GGA-PBE gives an ultrathin sheet of Pt2SeSTe2 (remark: doubtful: it includes the strain energy of another functional's geometry) a mixing enthalpy ΔH_mix with respect to PtSeTe and PtSTe in the same 2D structure of -2.067 meV atom⁻¹.